GeSi3 (No. 115), Sc_Ge defect, an ordered alloy by r2SCAN with HSE06 band edges (remark: a charge may not be stable; this method missed its lab check on levels) => ZPL position for electron capture by a center of charge 0 0.57 eV, relaxation energy for electron capture in charge state 0 0.19 eV, mean energy of the phonons coupled to electron capture by a center of charge 0 26 meV, lower bound on the Huang–Rhys factor S for electron capture in charge state 0 7.3, configuration-coordinate crossing-point barrier for electron capture by the 0 charge state 0.19 eV, PL FWHM (300 K, electron capture, initial charge 0) 0.24 eV
fourth intermediate in the aqueous cleavage of the Si-N bond of SiF3-NHSiH3 (a cluster model of silicon nitride) by NH2O⁻, 3 further explicit waters, etchant at 1 mol/L, associative path; at this point: adduct by ωB97M-V/SMD//B3LYP-D4 => Si-N Wiberg bond order (bond to the leaving group) 0.58, IAO net charge q(Si) of the central atom 1.88 e, IAO charge on the leaving N -1.18 e
bare Cu(111), surface Cu atom (bonded to 9 Cu, and to Mo of the adsorbate; 0.1 Å above the adsorbate-free surface's top heavy atom) beside the adsorbed product of the step MoO2Cl* → MoO2* + Cl* (earlier: MoO2Cl2 dissociates at its bond to Cl), coverage 1.14 per nm² by r2SCAN+rVV10 (remark: the product may have lower forms) => Cu-Cu bond length (min) 2.45 Å, largest bonded Cu–Cu distance 2.55 Å, Cu–Mo(ads) bond length 3.02 Å
gas-phase reaction between Zn(CH3)2 and SiF2 yielding the insertion product Zn(SiF2CH3)(CH3) by transition-state theory with Eckart tunneling on CCSD(T)//ωB97X-D3(BJ) (remark: the same calculation in ωB97M-V missed its lab check on rates; may be far slower at low pressure; its basis overbinds saddles with such heavy atoms, so the barrier is probably too low) => log10 k at 100 °C (high-pressure limit, k in cm³ molecule⁻¹ s⁻¹) -14.5, log10 k at 200 °C (high-pressure limit, k in cm³ molecule⁻¹ s⁻¹) -14.4, log10 k at 300 °C (high-pressure limit, k in cm³ molecule⁻¹ s⁻¹) -14.3, log10 k at 400 °C (high-pressure limit, k in cm³ molecule⁻¹ s⁻¹) -14.2
Al2Y (Fd-3m), Y vacancy by LAK + defect scattering theory (remark: not checked against measurements) => specific residual resistivity (dilute limit) 44.2 μΩ cm per at.%
(2×1)-reconstructed Si(100) carrying one H on every dimer atom, etch step (*Si)SiCl3 + Cl(g) → *Si• + SiCl4(g) (Cl• breaking the last Si-Si back bond; once the site has reacted with 2 HCl), 1.18 nm² cell by HSE06-D3(BJ)//r2SCAN+rVV10 (remark: this method missed its lab check on barriers; a barrierless path may exist; its electronic state is in doubt; semilocal DFT tends to lower or remove radicals' barriers; the saddle covers only a later part of the step; the saddle covers only part of the step) => reverse barrier height referenced to the adsorbed products 1.62 eV
formation of [Ti(C4H5O4)(OH)3(H2O)] from [Ti(OH)4(H2O)2] and C4H6O4 in aqueous solution with release of 2 H2O, ligand, in any protonation state: succinate by ωB97M-V/SMD//B3LYP-D4 with 12 explicit outer waters plus a DLPNO-CCSD(T) correction found without them (remark: not checked against measurements, and ωB97M-V/SMD's mean absolute error on binding constants is 1.8 log units) => common logarithm of the reaction equilibrium constant at 25 °C 6.8
IGZO (InGaZnO4) (No. 10), P_O defect, with its cations ordered, on the O site with 3 In + 1 Zn neighbours at a mean 2.12 Å, net spin 1 μB at charge +4 and 0 μB at charge +3 by hybrid DFT (HSE06) (remark: it has rearranged away from the named sites; one charge is never the lowest (negative U); an unsure charge correction; one vibration describes it poorly; such barriers missed their lab check, and real ones can be far lower) => ΔEb for hole capture, q = +3 (classical, from potential energy curves along the configuration coordinate) 0.14 eV
bare Ru(0001) vs. monoclinic ZrO2(-111) hydroxylated to 4.5 nm⁻² bridging OH, initial uptake of tricarbonyl(trimethylenemethane)ruthenium after the inhibitor bis(dimethylamino)dimethylsilane (100 Pa; a layer with a one-molecule gap in each cell wherever it stays), precursor at 10 Pa by transition-state theory on rev-vdW-DF2//r2SCAN+rVV10 (no better than guessing on published processes) (remark: this method missed its lab check on sticking probabilities; first steps on ideal surfaces, not a film's selectivity; the limits are for a further step that takes 1 s or no time; this approach missed its lab check on selectivity; uptake on Ru(0001) may be too high; uptake on ZrO2 is rough) => log10 uptake-rate ratio, Ru(0001) over ZrO2, at 150 °C (lower bound) 11.0, upper bound on log10 of the uptake-rate ratio, Ru(0001) to ZrO2, at 150 °C 14.4
wurtzite ZnO (P63mc), Au on Zn's site by DFT (r2SCAN) => Q_Bader(Au), q = +1 0.86 e, Q_Bader(Au), q = 0 0.65 e, Q_Bader(Au), q = -1 0.38 e
the gas-phase reaction Rh(iPr-amd)(CO)2 + NH3 → Rh(NH2)(CO)2 + HiPr-amd, iPr-amd: N,N'-diisopropylacetamidinato by transition-state theory on ωB97M(2)//PBE0-D3(BJ) (remark: not checked against measurements; the saddle lies below the separated products; the barrier from the reactants' complex may be much higher) => lg(k′/s⁻¹) at 200 °C and 100 Pa coreactant partial pressure, pseudo-first-order -7.8, lg(k′/s⁻¹) at 300 °C and 100 Pa coreactant partial pressure, pseudo-first-order -4.7, lg(k′/s⁻¹) at 400 °C and 100 Pa coreactant partial pressure, pseudo-first-order -2.6
S substituting for Si at the coincidence interface of tetragonal WSi2(110) with Si-terminated 3C-SiC(111), one solute atom per 0.71 nm², matched at 4:9 surface cells, rotated by 0.2°, SiC strained by -1.7% and -2.5% by DFT (PBEsol) (remark: not checked against measurements; an idealized interface, with no sites tried inside the SiC) => E_seg at the most stable segregation site, relative to a substitutional site in bulk WSi2 (negative if bound) -2.34 eV
rutile GeO2 (P42/mnm), Ga on Ge's site next to a vacancy of O, charge +1, atom: Ge with 5 O at 1.77 to 1.88 Å, 2.1 Å from the defect by DFT (r2SCAN) => net Bader charge on Ge in the ground state 2.50 e, defect-induced change in the Bader charge on germanium -0.08 e
adsorption of SiH4 on GaAs(100)-(2×2) with As–As dimers, each bonded to one H, coverage 0.78 per nm², intact by r2SCAN+rVV10 (remark: not checked against measurements) => adsorption energy (negative if bound) -0.25 eV
Langmuir–Hinshelwood step cyclo[C(CHCH2)CCHCHCH](a) + O(a) → cyclo[C(CHCH2)CCCHCH](a) + OH(a) over Ru(10-15) by rev-vdW-DF2 (remark: not checked against measurements) => reaction energy with each species adsorbed separately 0.43 eV
hexagonal wurtzite Zn0.67Mg0.33O(0001) slab between the Ta-terminated (111) surfaces of two TaN electrodes shorted together, 8 cation planes thick, ordered alloy with zigzag chains of the rarer cation, rock-salt TaN strained to fit the film, single domain by HSE06 band edges on the r2SCAN+rVV10 line-up (remark: this method missed its lab check; an interface reacted; carriers spilled into the film in r2SCAN+rVV10, so barriers and fields reflect a pinned band edge, not the interface) => n-type Schottky barrier with polarisation pointing away from the interface 0.45 eV, φBn at the interface where P points from the film into the electrode 0.00 eV, Φp (P pointing away from the interface) 3.01 eV, hole injection barrier at the electrode to which the polarization points 3.46 eV
amorphous indium gallium zinc oxide with an atomic ratio of In:Ga:Zn = 2:1:1, O atom (bonded to 2 In, 1 Ga and 1 Zn at 1.92 to 2.56 Å), defect-free, quenched sample 1 by LAK on r2SCAN geometries (remark: such values missed their lab check; a learned potential made the glass) => oxygen-17 quadrupolar coupling C_Q 3.44 MHz
aqueous cleavage of the Hf-O bond of Hf(OH)3-OTi(OH)3 (a cluster model of doped or mixed HfO2) by H3PO4, 3 further explicit waters, etchant at 1 mol/L, a path on which the metal first binds the new group by ωB97M-V/SMD//B3LYP-D4 (remark: this method missed its lab check; the metal has fewer neighbors than in many solids, so may react far more easily than its film; the metal may hold too few waters; ωB97M-V's barriers on metals are below measured ones; forms with a further bridge, which can be much lower, were left out) => gas-phase electronic contribution to the activation free energy at 25 °C 120.1 kJ mol⁻¹, implicit-solvent correction to the activation free energy at 25 °C -38.5 kJ mol⁻¹, ZPE correction to the activation free energy at 25 °C 0.7 kJ mol⁻¹, thermal enthalpy term in the activation free energy at 25 °C -4.1 kJ mol⁻¹, entropy term (-TΔS) of the free energy barrier at 25 °C 7.6 kJ mol⁻¹
Pd2Si (P-62m), N migration by the interstitial mechanism by r2SCAN+rVV10 on rescaled r2SCAN geometries (remark: not checked against measurements) => diffusion barrier along [001] without ZPE correction 1.13 eV, migration energy Em along [001] including r2SCAN ZPE 1.15 eV
[Ru(C4H3O4)(OH)(H2O)4]+ (solvent: water), octahedral, doublet, ligand bound by 1 carboxyl O, protonated at carboxyl O; ligand, in any protonation state: maleate by B3LYP-D4/C-PCM with no outer waters => length of the O–H bond to the most positive H atom 0.973 Å, vibrational zero-point energy 494.9 kJ mol⁻¹, coordination number of Ru 6
amorphous indium gallium zinc oxide with an atomic ratio of In:Ga:Zn = 4:2:3, O atom (bonded to 1 In and 2 Ga; 3.01 Å from the defect) at an O vacancy holding one H (charge -1; as H on metal; the missing O was bonded to 3 In; nearest metals In at 1.4 Å, In at 2.1 Å, In at 2.3 Å, Zn at 2.9 Å and Zn at 3.3 Å) by DFT (r2SCAN) (remark: such values missed their lab check; a learned potential made the glass; it may ionize in a larger cell; metals trap two of the electrons, and in HSE06 such forms are almost never as stable as charge +1) => oxygen-17 quadrupolar coupling C_Q 5.45 MHz, η (EFG) 0.39
F2 adsorbed on bare α-Al2O3(0001), coverage 0.73 per nm², reacted: split into 2 × F (on Al), 1 F-F bond opened by rev-vdW-DF2//r2SCAN+rVV10 (remark: not checked against measurements; the gap nearly closes, so it's sensitive to the cell and method) => reactive adsorption energy from the gas (negative if exothermic) -5.16 eV
the gas-phase protolysis SiH(CH3)3 + CH3OH → Si(CH3)3(OCH3) + H2 by ωB97X-D3(BJ) => ΔS‡ (298 K, 1 bar, singlet path, vs. separated reactants) -156.5 J/(mol K), zero-point energy correction to the activation enthalpy from separated reactants (singlet pathway) -5.5 kJ mol⁻¹
a-SiO2 with a surface OH coverage of 4.1 per nm², reaction Al(iBu)3 → AlC8H18* + C4H9* (Al(iBu)3 = triisobutylaluminium), 1.45 nm² cell by r2SCAN+rVV10 (remark: one patch of a glass that a learned potential made; the slab has a lower form) => Bader charge on the reacting Si atom in the transition state 3.25 e, Bader charge on the reacting O atom in the transition state -1.75 e, Bader charge on the reacting Al atom in the transition state 2.40 e, Bader charge on the reacting C atom in the transition state -0.76 e
reaction Rh(acac)(cod)* → Rh(cod)* + acac* on Rh(111) precovered with 10.2 H per nm², 1.57 nm² cell, acac: acetylacetonate, cod: 1,5-cyclooctadiene by optB88-vdW//rev-vdW-DF2 (remark: the same calculation in rev-vdW-DF2 missed its lab check on clean surfaces' barriers; DFT didn't follow the whole path; the clean surface's value is doubtful) => ΔΔE_TS (covered − clean, each vs. gas phase) 0.35 eV
D022 niobium trialuminide, D022 structure by r2SCAN with spin–orbit coupling (remark: not checked against measurements) => aa component of the squared intraband plasma frequency, (ħω_p,aa)² 2.12 eV², cc component of the squared intraband plasma frequency, (ħω_p,cc)² 2.28 eV²
HZO (HfZrO4) (No. 7), Pt_i migration, an ordered alloy, path: the lowest for long-range travel along one line, charge 0 by hybrid DFT (HSE06) (remark: a rival form or path lies close; not checked against measurements) => lowest eigenvalue of the saddle-point elastic dipole tensor relative to the orientation-averaged ground state (positive for lattice expansion) -13.6 eV, intermediate principal value of the saddle-point elastic dipole tensor relative to the orientation-averaged ground state (positive = expansive) -0.8 eV, largest principal value of the saddle-point elastic dipole tensor relative to the orientationally averaged ground-state dipole tensor (positive for lattice expansion) 14.3 eV
CHF2CF2(g) dissociating to CHF2(g) and CF2(g), parent molecule: 1,1,2,2-tetrafluoroethyl radical by PBE0-D3(BJ)//ωB97X-D3(BJ) (remark: not checked against measurements) => bond strength (BDE, 0 K) 2.50 eV
vacancy-compensated Mg-doped Pca2₁ Hf0.5Zr0.5O2, Mg on 3.12% of cation sites and vacancies on 1.56% of O sites, clamped to the polar phase's (001) plane at 0% biaxial strain, in its own lowest orientation, one quasi-random Zr16Hf15MgO63 cell by r2SCAN+rVV10 => effective coordination number of Mg 5.5, d_mean(Mg), bond length 2.106 Å, effective coordination number of Hf 6.7, d_mean(Hf), bond length 2.128 Å, effective coordination number of Zr 6.7, d_mean(Zr), bond length 2.143 Å
the gas-phase reaction Si(CH3)2(N(CH3)2)2 + SiF(OH)(OSiH3)2 → Si(CH3)2(N(CH3)2)(OSiF(OSiH3)2) + HN(CH3)2, second reactant: a molecular model of a silanol beside a fluoride; surface modeled: silica by ωB97M-V//ωB97X-D3(BJ) => Eckart tunnelling factor κ at 100 °C for the highest TS 1, Eckart tunnelling factor κ at 200 °C for the highest TS 1, Eckart tunnelling factor κ at 300 °C for the highest TS 1, Eckart tunnelling factor κ at 400 °C for the highest TS 1
amorphous indium gallium zinc oxide with an atomic ratio of In:Ga:Zn = 1:2:1, Zn atom (with a share of the trapped electrons; neighbours O at 1.89, 1.98 and 2.04 Å; nearest metal Ga at 2.38 Å; 3.44 Å from the defect) at an O vacancy holding one H (charge -1; as H on metal; the missing O was bonded to 1 In, 2 Ga and 1 Zn; nearest metals Zn at 1.8 Å, In at 2.2 Å, Ga at 2.4 Å, Ga at 3.1 Å and Zn at 3.4 Å) by DFT (r2SCAN) (remark: such values missed their lab check; a learned potential made the glass; it may ionize in a larger cell; metals trap two of the electrons, and in HSE06 such forms are almost never as stable as charge +1) => C_Q(⁶⁷Zn) 19.0 MHz, η (EFG) 0.43
bilayer of α-In2Se3-type Ga2S3 (fourfold side down) sliding from AbBcA BaAcB to AbBcA CbBaC stacking, sites lettered from the bottom, anions in capitals by DFT-LDA (remark: not checked against measurements; the LDA lacks long-range dispersion) => interlayer binding energy (in AbBcA BaAcB stacking) 9.00 meV/Å²